| Crystal | Space group | Case | Theory | Remark | Vertical photoluminescence energy for hole capture at charge -1 [eV] |
|---|---|---|---|---|---|
| ordered Hf0.5Zr0.5O2 | #7 | Hf-site Ta, net spin 1 μB at charge 0 and 2 μB at charge -1 | r²SCAN | the host also self-traps holes; such energies were too low in their lab check | 3.51 |